Computed values

* Cd3NSb [Pmmm]: PET-OMAD-S (machine-learned potential) volume 20.8 Å³/atom
* MoSeTe [P-6m2], ε_biax = +1.2% in the (0001) plane: rev-vdW-DF2 volume 23.2 Å³/atom
* hafnium zirconate (HfZrO4) [Cmmm], +2.25% [100]/[010] shear strain: PBE energy relative to the unstrained cell 0.826 meV/atom, shear stress 0.889 GPa
* PtAsF, two-dimensional crystal, uniaxial strain of +3% in the sheet plane, transverse to the shortest primitive vector, no Poisson relaxation: PET-OMat-S (machine-learned potential) lowest optical phonon at the zone centre (negative if imaginary) 153.1 cm⁻¹